DFT results

r²SCAN+DMFT at 600 K with J = 0.44 eV and a fixed double counting, paramagnetic predicts that NbCo2 (space group P4/mmm) (j: 0.44, double counting: fixed, bands: r2scan, kelvin: 600) has a paramagnet's gap by DMFT of 0.0 eV, a paramagnet's largest lasting local moment along one axis by DMFT of 0.72 μB and a largest instantaneous local moment along one axis by DMFT of 1.72 μB. Experiment gives NbCo2 (MgCu2 type, Fd-3m) a band gap of 0 eV (a metal, no gap). DFT (r2SCAN) predicts that TaOsIr (space group Cmmm) has a density of 20.47 g/cm³, an energy above competing phases of -20 meV/atom, a cohesive energy of 8.26 eV/atom and a states at Fermi level of 0.45 per eV per atom. r²SCAN+U gives Na2CuO2 (space group C2/m) a formation energy of -1.20 eV per atom. hybrid DFT (HSE06) gives LiNbO3-type ZnSnO3 a volume of 11.2 Å³ per atom. DFT (r2SCAN) predicts that Ca5Bi6NiO12Cl6 (space group Amm2) has a formation energy of -2.04 eV per atom. DFT (r2SCAN) gives Fr4RbAu5 (space group I4/m) a density of 6.74 g/cm³. DFT (r2SCAN) gives the (100) surface of ZrTi3N4 (space group Pm-3m) a surface energy of 1.45 J/m². r²SCAN+DMFT at 600 K with a fixed double counting, paramagnetic gives L10 FePd (space group P4/mmm) (double counting: fixed, bands: r2scan, kelvin: 600) a paramagnet's gap by DMFT of 0.0 eV, a paramagnet's largest lasting local moment along one axis by DMFT of 2.71 μB and a largest instantaneous local moment along one axis by DMFT of 2.88 μB. r²SCAN+U predicts that MgW2O6 (space group Pmn21) has a density of 7.78 g/cm³ and an energy above competing phases of 133 meV/atom. derived from the RPA on formation and cohesion (on r²SCAN's orbitals) gives LiSc2O3 (space group Cmcm) a formation energy per O atom by the RPA of -6.38 eV. DFT (r2SCAN) gives YZr3C2O2 (space group R-3m) a formation energy of -1.98 eV per atom. DFT (r2SCAN) gives BaRu2O5 (space group P63mc) a largest atomic moment of 1.12 μB, a magnetisation of 0.00 T and a lead of parallel spins over the best other order of -15 meV per magnetic atom. the learned potential PET-MAD, at its own relaxed structure and not DFT's gives Mg3TeO5 (space group P-1) a volume in a learned potential, at its own relaxed structure of 11.66 Å³ per atom, a formation energy in a learned potential, at its own relaxed structures of -2.281 eV per atom and an energy above rivals in a learned potential, at its own relaxed structures of 102 meV per atom. hybrid DFT (HSE06) predicts that Y2SnSe4 (space group Pnma) has a calculated band gap of 2.01 eV. DFT (r2SCAN) predicts that Hf2NbO6 (space group P21/c) has a density of 8.87 g/cm³, an energy above competing phases of 22 meV/atom, a cohesive energy of 7.47 eV/atom and a states at Fermi level of 0.04 per eV per atom. DFT (r2SCAN) gives ZrCu3 (space group C2/m) (non-spin-polarized) a formation energy of -0.15 eV per atom.